DFT results

Compound & Space group & System & Theory & Result \\
\hline
AgCr$_{3}$F$_{10}$ & P6$_{3}$mc, no. 186 & - & PBE+U & net magnetization 0.6 μB/atom \\
orthorhombic GeNi & - & (010) plane strained biaxially by +2% & PBEsol & calculated energy band gap 0.0 eV \\
Ag$_{2}$Al$_{2}$Co & R-3m, no. 166 & FM state & WC & electronic density of states near the Fermi level (within about 0.4 eV) 0.535 states/eV per atom; spin polarization near E$_{F}$ -18.16 %; largest atomic spin magnetic moment 0.539 μB \\
Al$_{6}$NbW & C2/m, no. 12 & - & PBEsol & average W-site bond length (12 nearest neighbors) 2.777 Å \\